## orthorhombic Mo2C in #60, Ge_{i}
RPBE on r2SCAN geometries results
remark: not checked against measurements
dissolution energy of Ge, referenced to bulk Ge: 4.88 eV

## cubic AuAl2 in #225, K_{Au}
PBEsol on r2SCAN geometries results
remark: not checked against measurements
solution energy of K relative to bulk K and bulk Au: 5.29 eV

## Ni2Al3 in P-3m1, Ga on Ni's site, rich limits set by the pure elements or spontaneous vacancies, ignoring other compounds
optB86b-vdW on r2SCAN geometries results
remark: not checked against measurements
heat of solution of bulk gallium at the Ni-rich limit: 1.62 eV
heat of solution of bulk gallium at the Al-rich limit: 0.08 eV

## cubic TaC in #225, Na_{Ta}, element-rich limits at μi = μi(pure element) or where a vacancy formation energy reaches zero, other compounds neglected
optB86b-vdW on r2SCAN geometries results
remark: not checked against measurements
heat of solution of bulk sodium at the Ta-rich limit: 2.33 eV
heat of solution of bulk sodium at the C-rich limit: 1.73 eV

## ZrC in Fm-3m, Sb on C's site, rich limits set by the pure elements or spontaneous vacancies, ignoring other compounds
PBEsol on r2SCAN geometries results
remark: not checked against measurements
heat of solution of bulk antimony at the Zr-rich limit: 3.97 eV
heat of solution of bulk antimony at the C-rich limit: 4.94 eV

## CoSi2 in Fm-3m, Ir on Si's site
optB86b-vdW on r2SCAN geometries results
remark: not checked against measurements
solution energy of Ir relative to bulk Ir and bulk Si: 0.81 eV

## amorphous SiO2 (densified) containing one interstitial Mo atom, q = +2, midgap Fermi level, mean over the most stable site in each supercell
HSE06 on r2SCAN geometries results
remark: not checked against measurements; the glass is a bond-switching model
dissolution energy with respect to a free Mo atom: -1.26 eV

## cubic HfN in #225, Ir_{i}
optB86b-vdW on r2SCAN geometries results
remark: not checked against measurements; it pushes an atom of N off its site
dissolution energy of Ir, referenced to bulk Ir: 9.06 eV

## hexagonal NbSi2 in #180, P_{i}, most favorable position, P surrounded by 4 Si and 4 Nb atoms, supplied by PH3 decomposition with H2 evolution
r2SCAN+rVV10 on rescaled r2SCAN geometries results
remark: not checked against measurements
heat of solution without zero-point correction: 2.85 eV
heat of solution with the ZPE correction calculated in r2SCAN: 2.68 eV

## NbAl3 in I4/mmm, Zn on Al's site, the lowest of the inequivalent sites
optB86b-vdW on r2SCAN geometries results
remark: not checked against measurements
solution energy of Zn relative to bulk Zn and bulk Al: 0.34 eV

## MoP in P-6m2, N trapped at a vacancy of Mo, N next to 3 P and 1 Mo, including the vacancy's formation, N taken from NH3 with release of H2, removed Mo referred to the pure element
r2SCAN+rVV10 on rescaled r2SCAN geometries results
remark: not checked against measurements
heat of solution without zero-point correction: 4.86 eV
heat of solution with the ZPE correction calculated in r2SCAN: 4.44 eV

## Au interstitial in a-HfSiO4, charge state 0, averaged over the lowest-energy site in each cell
DD-PBE0 on r2SCAN geometries results
remark: not checked against measurements; a learned potential made the glass
dissolution energy with respect to a free Au atom: -0.22 eV

## trigonal W2C in #162, O bound to the C vacancy, symmetry-distinct C site of lowest energy, 4 O–W and 2 O–C contacts, vacancy creation included, O2 gas and elemental C as reservoirs
PBEsol on rescaled r2SCAN geometries results
remark: not checked against measurements
heat of solution without zero-point correction: -0.95 eV
heat of solution with the ZPE correction calculated in r2SCAN: -0.88 eV

## hexagonal VSi2 in #180, N_{i}, lowest-energy site, N coordinated by 2 Si and 3 V, relative to gas-phase N2
RPBE on rescaled r2SCAN geometries results
remark: not checked against measurements
heat of solution without zero-point correction: 2.11 eV
heat of solution with the ZPE correction calculated in r2SCAN: 2.15 eV

## HfC in Fm-3m, Co on C's site
optB86b-vdW on r2SCAN geometries results
remark: not checked against measurements
solution energy of Co relative to bulk Co and diamond: 4.80 eV

## cubic Ni3Si in #221, Hf_{Ni}, element-rich limits at μi = μi(pure element) or where a vacancy formation energy reaches zero, other compounds neglected
RPBE on r2SCAN geometries results
remark: not checked against measurements
heat of solution of bulk hafnium at the Ni-rich limit: 0.59 eV
heat of solution of bulk hafnium at the Si-rich limit: 0.02 eV

## W interstitial in a-HfAl2O5, q = +5, midgap Fermi level, mean over the most stable site in each supercell
HSE06 on r2SCAN geometries results
remark: not checked against measurements; a learned potential made the glass
dissolution energy with respect to a free W atom: -5.37 eV

## tetragonal Ti2N in #136, substitutional vanadium on the Ti site, element-rich limits at μi = μi(pure element) or where a vacancy formation energy reaches zero, other compounds neglected
PBEsol on r2SCAN geometries results
remark: not checked against measurements
heat of solution of bulk vanadium at the Ti-rich limit: 0.64 eV
heat of solution of bulk vanadium at the N-rich limit: -1.56 eV

## hexagonal VN in #187, Pd_{i}
RPBE on r2SCAN geometries results
remark: not checked against measurements; it pushes an atom of V off its site
dissolution energy of Pd, referenced to bulk Pd: 12.49 eV

## NiSi2 in Fm-3m, Ti on Si's site, rich limits set by the pure elements or spontaneous vacancies, ignoring other compounds
DFT-r2SCAN results
remark: not checked against measurements
heat of solution of bulk titanium at the Ni-rich limit: -0.83 eV
heat of solution of bulk titanium at the Si-rich limit: -0.66 eV

## hexagonal NbN in #187, Ir_{i}
optB86b-vdW on r2SCAN geometries results
remark: not checked against measurements
dissolution energy of Ir, referenced to bulk Ir: 11.18 eV

## Ti2AlN in P63/mmc, interstitial Mg
RPBE on r2SCAN geometries results
remark: not checked against measurements; it pushes an atom of Al off its site
dissolution energy of Mg, referenced to bulk Mg: 3.16 eV

## cubic W in #223, K_{W}, energetically preferred site among the inequivalent ones
RPBE on r2SCAN geometries results
remark: not checked against measurements
dissolution energy of K, referenced to bulk K: 8.10 eV

## Rh interstitial in a-Hf2Si2O5N2, q = -1, midgap Fermi level, mean over the most stable site in each supercell
r2SCAN+rVV10 on r2SCAN geometries results
remark: not checked against measurements; a learned potential made the glass
dissolution energy relative to bulk Rh: 2.17 eV
dissolution energy with respect to a free Rh atom: -3.61 eV

## Li interstitial in a-GeSe, q = +1, midgap Fermi level, mean over the most stable site in each supercell
r2SCAN+rVV10 on r2SCAN geometries results
remark: not checked against measurements; a learned potential made the glass
dissolution energy relative to bulk Li: -1.81 eV
dissolution energy with respect to a free Li atom: -3.43 eV

## Ni2Si in Pnma, Zn on Si's site
PBEsol on r2SCAN geometries results
remark: not checked against measurements
solution energy of Zn relative to bulk Zn and bulk Si: 1.00 eV

## hexagonal TiB2 in #191, Ga_{Ti}, element-rich limits at μi = μi(pure element) or where a vacancy formation energy reaches zero, other compounds neglected
optB86b-vdW on r2SCAN geometries results
remark: not checked against measurements; may not be converged with the cell's size
heat of solution of bulk gallium at the Ti-rich limit: 5.51 eV
heat of solution of bulk gallium at the B-rich limit: 2.22 eV

## cubic Mo3Al in #223, P_{i}, favoured position for P, neighbours 3 Mo and 2 Al, strong Mo relaxation off the ideal lattice, P supplied by P2 gas
RPBE on rescaled r2SCAN geometries results
remark: not checked against measurements
heat of solution without zero-point correction: 3.37 eV
heat of solution with the ZPE correction calculated in r2SCAN: 3.42 eV

## tetragonal Ta4N5 in #87, Mo_{i}
optB86b-vdW on r2SCAN geometries results
remark: not checked against measurements
dissolution energy of Mo, referenced to bulk Mo: 1.75 eV